| formula | symmetry | theory | result |
|---|---|---|---|
| LaPdPt | Imma | DFT-r2SCAN | bare Drude plasma energy 3.33 eV; lowest plasmon energy 10.30 eV; plasmonic quality factor −ε$_{1}$/ε$_{2}$ at 633 nm 0.05; percentage of solar radiation absorbed by an opaque slab 42 %; daylight transmittance of a 10 nm film 23 %; hyperbolic window width 0.00 eV |
| orthorhombic rhodium hexafluoride | - | r2SCAN+rVV10 | cell volume per atom 12.8 A^3/atom |
| Ni$_{9}$AlSb$_{2}$ | P4/mmm | DFT-r2SCAN | average Bader volume of Ni 11.9 Å3; average Bader volume of Al 5.5 Å3; average Bader volume of Sb 15.8 Å3 |
| NaBa$_{2}$Cu$_{3}$O$_{6}$ | Fmmm | DFT-r2SCAN | 5p orbital population per Ba atom (occupied states) 5.9; occupied Ba 5p band center relative to the valence band maximum -11.81 eV; 3d orbital population per Cu atom (occupied states) 9.2; occupied Cu 3d band center relative to the valence band maximum -3.41 eV; 2p orbital population per O atom (occupied states) 5.2; occupied O 2p band center relative to the valence band maximum -3.11 eV |